Simulation summary

reaction Ru(tmm)(CO)2* → Ru(tmm)(CO)* + CO* on Ru(0001), tmm: trimethylenemethane
functional: optB88-vdW//rev-vdW-DF2
remark: the same calculation in rev-vdW-DF2 missed its lab check; the barrier may be too low, as DFT didn't follow the whole path
activation barrier from the adsorbed reactant: 0.43 eV

Al(Me-amd)I* → AlI* + Me-amd* on the Al/Rh-terminated RhAl(110) surface, Me-amd: N,N'-dimethylacetamidinate
functional: rev-vdW-DF2
remark: this method missed its lab check; a pose with a barely broken bond is lower; DFT didn't follow the whole path
activation barrier from the adsorbed reactant: 0.65 eV

elementary step RhF6* + * → RhF5* + F* on Rh(111)
functional: rev-vdW-DF2
remark: this method missed its lab check
activation barrier from the adsorbed reactant: 0.32 eV
energy of the transition state relative to the gas-phase reactant: -3.76 eV

forward step Al(CH3CH(CH2)CH3)* → Al* + CH3CH(CH2)CH3* on the mixed Al/Co-terminated CoAl(110) surface
functional: r2SCAN+rVV10//rev-vdW-DF2
remark: the same calculation in rev-vdW-DF2 missed its lab check; the slab's lower magnetic state isn't used
activation barrier from the adsorbed reactant: 1.34 eV

CH3N(CH2)CH3* → CH3N(CH2)CH2* + H* on the Al-terminated RuAl(100) surface
functional: rev-vdW-DF2
remark: this method missed its lab check
activation barrier from the adsorbed reactant: 1.36 eV

elementary step CH2CNCH* + * → CH2CNC* + H* on Ir(111)
functional: rev-vdW-DF2
remark: this method missed its lab check
activation barrier from the adsorbed reactant: 0.64 eV

reaction AlH2(acac)* → AlH2* + acac* on Al-terminated θ-CuAl2(001), acac: acetylacetonate
functional: optB88-vdW//rev-vdW-DF2
remark: the same calculation in rev-vdW-DF2 missed its lab check; the surface itself rearranges; DFT didn't follow the whole path
activation barrier from the adsorbed reactant: 1.09 eV

SiHCH3* → CH3* + SiH* on Si-terminated C54-TiSi2(111)
functional: r2SCAN+rVV10//rev-vdW-DF2
remark: the same calculation in rev-vdW-DF2 missed its lab check
activation barrier from the adsorbed reactant: 1.50 eV

the reaction Ti(NH2)F* → Ti(HF)(NH)* on N/Ti-terminated TiN(100)
functional: r2SCAN+rVV10//rev-vdW-DF2
remark: the same calculation in rev-vdW-DF2 missed its lab check; probably too high; only an estimate, as no saddle converged; a reactant or product has no intact minimum
activation barrier from the adsorbed reactant: 3.18 eV

SiCl3* → SiCl2* + Cl* on the Si-terminated NbSi2(10-12) surface
functional: r2SCAN+rVV10//rev-vdW-DF2
remark: the same calculation in rev-vdW-DF2 missed its lab check
activation barrier from the adsorbed reactant: 0.15 eV

the reaction SiICH2CHCH2* → CH2CHCH2* + SiI* on Ni/Si-terminated NiSi(111)
functional: r2SCAN+rVV10//rev-vdW-DF2
remark: the same calculation in rev-vdW-DF2 missed its lab check; the surface itself rearranges
activation barrier from the adsorbed reactant: 1.07 eV

reaction Zn(C2H5)(dmap)* → Zn(dmap)* + C2H5* on Cu(111), dmap: 1-dimethylamino-2-propoxide
functional: r2SCAN+rVV10//rev-vdW-DF2
remark: the same calculation in rev-vdW-DF2 missed its lab check
activation barrier from the adsorbed reactant: 0.23 eV
energy of the transition state relative to the gas-phase reactant: -1.75 eV

scission of surface-bound CH2OH into surface-bound CH2 and OH on the Hf/N termination of HfN(100)
functional: RPBE//rev-vdW-DF2
remark: the program warned about an electronic state
activation barrier from the adsorbed reactant: 0.44 eV

Cl loss from HfCl3* to give HfCl2* and Cl* on the Si-terminated (210) facet of HfSi (axis convention b < c < a)
functional: RPBE//rev-vdW-DF2
activation barrier from the adsorbed reactant: 1.06 eV

elementary step CH2CH(CH2)O* + * → CH2CH(CH)O* + H* on Mo(111)
functional: optB88-vdW//rev-vdW-DF2
remark: the same calculation in rev-vdW-DF2 missed its lab check
activation barrier from the adsorbed reactant: 0.88 eV

reaction cyclo[C(CH2CH3)(Si)CHCHCHCH]* → (EtCp)* + Si* on Ni-terminated δ-Ni2Si(100) (axes b < a < c)
functional: rev-vdW-DF2
remark: this method missed its lab check
activation barrier from the adsorbed reactant: 0.72 eV

reaction Sc(CH3NCH2)(N(CH3)2)2* → Sc(N(CH3)2)2* + CH3NCH2* on Al/Sc-terminated Al3Sc(111)
functional: optB88-vdW//rev-vdW-DF2
remark: the same calculation in rev-vdW-DF2 missed its lab check
activation barrier from the adsorbed reactant: 0.44 eV

dissociation of adsorbed CH3NCH to adsorbed CH3N and CH on Si-terminated TiSi(210) (lattice constants b < c < a)
functional: r2SCAN+rVV10//rev-vdW-DF2
remark: the same calculation in rev-vdW-DF2 missed its lab check
activation barrier from the adsorbed reactant: 0.84 eV

MoO2Br* → MoO2* + Br* on the Si-terminated (10-11) surface of hexagonal MoSi2
functional: rev-vdW-DF2
remark: this method missed its lab check
activation barrier from the adsorbed reactant: 0.58 eV

dissociation step *CHCHCHC → *CHCHC + *CH on the (111) facet of Pt
functional: r2SCAN+rVV10//rev-vdW-DF2
remark: the same calculation in rev-vdW-DF2 missed its lab check
activation barrier from the adsorbed reactant: 1.09 eV

elementary step CH3CCHCCH2* → CH2CCHCCH2* + H* on the Si-terminated (011) surface of PtSi (axes b < a < c)
functional: RPBE//rev-vdW-DF2
activation barrier from the adsorbed reactant: 1.73 eV

surface reaction Ta(NH3)Br3(a) → Ta(NH2)Br3(a) + H(a) on the N termination of ε-TaN(10-11)
functional: r2SCAN+rVV10//rev-vdW-DF2
remark: the same calculation in rev-vdW-DF2 missed its lab check
activation barrier from the adsorbed reactant: 1.06 eV

the reaction TaH2* → TaH* + H* on Si-terminated TaSi2(10-12)
functional: rev-vdW-DF2
remark: this method missed its lab check; the surface itself rearranges
activation barrier from the adsorbed reactant: 0.57 eV

Cl elimination from adsorbed cyclo[CH(SiCl2)CHCHCHCH] to adsorbed cyclo[CH(SiCl)CHCHCHCH] plus adsorbed Cl on the Si-terminated NiSi2(111) surface
functional: r2SCAN+rVV10//rev-vdW-DF2
remark: the same calculation in rev-vdW-DF2 missed its lab check
activation barrier from the adsorbed reactant: 0.98 eV